Simulation summary

crystal  symmetry  method  result
cubic NaClO3  -  r²SCAN  average Na Bader charge 0.90 e; average Cl Bader charge 2.18 e; average O Bader charge -1.03 e
orthorhombic Sc5Ir6In  #71  r²SCAN  average Sc Bader charge 1.64 e; average Ir Bader charge -1.48 e; average In Bader charge 0.70 e
orthorhombic PbCl2  -  r2SCAN+rVV10  average Pb Bader charge 1.36 e; average Cl Bader charge -0.68 e
Na2GdIO6  P21/c  r²SCAN  average Na Bader charge 0.89 e; average Gd Bader charge 2.21 e; average I Bader charge 3.71 e; average O Bader charge -1.28 e
orthorhombic LaFe2SiN  #63  r²SCAN  average La Bader charge 1.68 e; average Fe Bader charge 0.36 e; average Si Bader charge -0.80 e; average N Bader charge -1.59 e
cubic Ba2DyBiO6  #225  r²SCAN  average Ba Bader charge 1.60 e; average Dy Bader charge 2.17 e; average Bi Bader charge 2.62 e; average O Bader charge -1.33 e
monoclinic Sr2YOsO6  #14  r²SCAN  average Sr Bader charge 1.62 e; average Y Bader charge 2.19 e; average Os Bader charge 2.35 e; average O Bader charge -1.30 e
YScHf2P4  P2/m  r²SCAN  average Y Bader charge 1.76 e; average Sc Bader charge 1.67 e; average Hf Bader charge 1.87 e; average P Bader charge -1.79 e
SrAg2GaGe  I4mm  r²SCAN  average Sr Bader charge 1.41 e; average Ag Bader charge -0.38 e; average Ga Bader charge -0.09 e; average Ge Bader charge -0.56 e
monoclinic Zr3Te4  #12  r2SCAN+rVV10  average Zr Bader charge 1.46 e; average Te Bader charge -1.09 e
TlInBi  P-6m2  r2SCAN+rVV10  average Tl Bader charge 0.12 e; average In Bader charge 0.10 e; average Bi Bader charge -0.22 e
rhombohedral Ba2Zn2I  #166  r2SCAN+rVV10  average Ba Bader charge 1.20 e; average Zn Bader charge -0.77 e; average I Bader charge -0.87 e
tetragonal Hf2Pt9Au  #123  r²SCAN  average Hf Bader charge 2.00 e; average Pt Bader charge -0.44 e; average Au Bader charge -0.01 e
monoclinic Mg2RuSi2  #12  r²SCAN  average Mg Bader charge 1.59 e; average Ru Bader charge -1.74 e; average Si Bader charge -0.72 e
monoclinic Nb6RuIr5  #12  r²SCAN  average Nb Bader charge 1.20 e; average Ru Bader charge -0.80 e; average Ir Bader charge -1.28 e
NiCu2Al4  I4/mmm  r²SCAN  average Ni Bader charge -2.21 e; average Cu Bader charge -1.91 e; average Al Bader charge 1.51 e
triclinic C38H28N2O8  #2  r2SCAN+rVV10  average C Bader charge 0.21 e; average H Bader charge 0.16 e; average O Bader charge -1.24 e; average N Bader charge -1.33 e
monoclinic CsRbSnSe2S  #12  r2SCAN+rVV10  average Cs Bader charge 0.81 e; average Rb Bader charge 0.82 e; average Sn Bader charge 1.38 e; average Se Bader charge -1.00 e; average S Bader charge -1.02 e
tetragonal Nb2Ga  #136  r²SCAN  average Nb Bader charge 0.39 e; average Ga Bader charge -0.78 e
orthorhombic Na2NiO3  #70  r2SCAN+U  average Na Bader charge 0.85 e; average Ni Bader charge 1.49 e; average O Bader charge -1.07 e
cubic Ca6PuO8  #225  r2SCAN+U  average Ca Bader charge 1.55 e; average Pu Bader charge 2.22 e; average O Bader charge -1.44 e
2H-LaBr2  -  r2SCAN+rVV10  average La Bader charge 1.43 e; average Br Bader charge -0.71 e
orthorhombic NaBa3Gd3Si6O20  #40  r²SCAN  average Na Bader charge 0.90 e; average Ba Bader charge 1.66 e; average Gd Bader charge 2.23 e; average Si Bader charge 3.31 e; average O Bader charge -1.62 e
monoclinic Tl8Po3  #12  r2SCAN+rVV10  average Tl Bader charge 0.21 e; average Po Bader charge -0.57 e
orthorhombic LaPd3P  #41  r²SCAN  average La Bader charge 1.68 e; average Pd Bader charge -0.44 e; average P Bader charge -0.38 e
orthorhombic LaHf2Sn  #63  r²SCAN  average La Bader charge 1.28 e; average Sn Bader charge -1.90 e
rhombohedral ordered K0.5Na0.5BH4  #166  r²SCAN  average K Bader charge 0.86 e; average Na Bader charge 0.90 e; average B Bader charge 1.80 e; average H Bader charge -0.67 e
rhombohedral ordered Ga0.5Al0.5F3  #148  r²SCAN  average Ga Bader charge 2.26 e; average Al Bader charge 2.65 e; average F Bader charge -0.82 e
hexagonal U3HfSb5  #193  r2SCAN+rVV10  average U Bader charge 1.39 e; average Hf Bader charge 1.27 e; average Sb Bader charge -1.09 e
orthorhombic YbPtIn4  #63  r²SCAN  average Yb Bader charge 1.39 e; average Pt Bader charge -1.52 e; average In Bader charge 0.03 e
CrRh4Pt  Pmmm  r²SCAN  average Cr Bader charge 0.93 e; average Rh Bader charge -0.16 e; average Pt Bader charge -0.29 e
AuIn2  Fm-3m  r²SCAN  average Au Bader charge -1.12 e; average In Bader charge 0.56 e